DFT (r2SCAN) predicts that Sc₄GaC₂S (P-6m2, #187) has a field gradient Vzz (S) of 2.64 ×10²¹ V/m², a field gradient's asymmetry (S) of 0.00, a quadrupole coupling size (S) of 4.42 MHz and a highest NQR line (S) of 2.21 MHz.
r²SCAN+rVV10 gives C9H11BO4 (P-1) a field gradient Vzz (B) of 2.72 ×10²¹ V/m², a field gradient's asymmetry (B) of 0.59, a quadrupole coupling size (B) of 2.67 MHz and a highest NQR line (B) of 1.41 MHz.
r²SCAN+rVV10 gives K₂TlBSe₃ (P2₁/m, #11) a field gradient Vzz (K) of -1.07 ×10²¹ V/m², a field gradient's asymmetry (K) of 0.82, a quadrupole coupling size (K) of 1.55 MHz, a highest NQR line (K) of 0.860 MHz, a field gradient Vzz (Tl) of -17.1 ×10²¹ V/m² and a field gradient's asymmetry (Tl) of 0.74.
DFT (r2SCAN) predicts that Hf₃Ti₂Rh₃ (Immm, #71) has a field gradient Vzz (Ti) of -2.16 ×10²¹ V/m², a field gradient's asymmetry (Ti) of 0.16, a quadrupole coupling size (Ti) of 12.9 MHz and a highest NQR line (Ti) of 2.76 MHz.
DFT (r2SCAN) predicts that Ca₂MnCrN₄ (Pmmn, #59) has a field gradient Vzz (Ca) of -3.23 ×10²¹ V/m², a field gradient's asymmetry (Ca) of 0.84, a quadrupole coupling size (Ca) of 3.18 MHz, a highest NQR line (Ca) of 0.631 MHz, a field gradient Vzz (Mn) of -4.32 ×10²¹ V/m² and a field gradient's asymmetry (Mn) of 0.27.
DFT (r2SCAN) predicts that Sr₂RhGa₃ (P6₃/mmc, #194) has a field gradient Vzz (Sr) of 3.76 ×10²¹ V/m², a field gradient's asymmetry (Sr) of 0.00, a quadrupole coupling size (Sr) of 27.8 MHz, a highest NQR line (Sr) of 4.63 MHz, a field gradient Vzz (Rh) of -2.64 ×10²¹ V/m² and a field gradient's asymmetry (Rh) of 0.00.
r²SCAN+U gives MgInMoF₆ (P-31c, #163) a field gradient Vzz (Mg) of 0.53 ×10²¹ V/m², a field gradient's asymmetry (Mg) of 0.00, a quadrupole coupling size (Mg) of 2.56 MHz, a highest NQR line (Mg) of 0.767 MHz, a field gradient Vzz (In) of -2.66 ×10²¹ V/m² and a field gradient's asymmetry (In) of 0.00.
r²SCAN+rVV10 predicts that Ag2Ga2TeSe3 (C2) has a field gradient Vzz (Te) of -28.7 ×10²¹ V/m² and a field gradient's asymmetry (Te) of 0.79.
r²SCAN+rVV10 gives KTlReCl₆ (P-31c, #163) a field gradient Vzz (K) of 1.26 ×10²¹ V/m², a field gradient's asymmetry (K) of 0.00, a quadrupole coupling size (K) of 1.84 MHz, a highest NQR line (K) of 0.922 MHz, a field gradient Vzz (Tl) of 4.50 ×10²¹ V/m² and a field gradient's asymmetry (Tl) of 0.00.
DFT (r2SCAN) predicts that Y2CoNi3P4 (P-4m2) has a field gradient Vzz (Y) of 0.60 ×10²¹ V/m², a field gradient's asymmetry (Y) of 0.75, a field gradient Vzz (Co) of -5.40 ×10²¹ V/m², a field gradient's asymmetry (Co) of 0.00, a quadrupole coupling size (Co) of 54.9 MHz and a highest NQR line (Co) of 11.8 MHz.
DFT (r2SCAN) predicts that Sm₄Mg₃Co₂ (P2/m, #10) has a field gradient Vzz (Co) of 3.56 ×10²¹ V/m², a field gradient's asymmetry (Co) of 0.58, a quadrupole coupling size (Co) of 36.2 MHz and a highest NQR line (Co) of 7.48 MHz.
DFT (r2SCAN) gives NiAs-type CrSb (P63/mmc) a field gradient Vzz (Cr) of -1.34 ×10²¹ V/m², a field gradient's asymmetry (Cr) of 0.00, a quadrupole coupling size (Cr) of 4.85 MHz, a highest NQR line (Cr) of 2.42 MHz, a field gradient Vzz (Sb) of 7.07 ×10²¹ V/m² and a field gradient's asymmetry (Sb) of 0.00.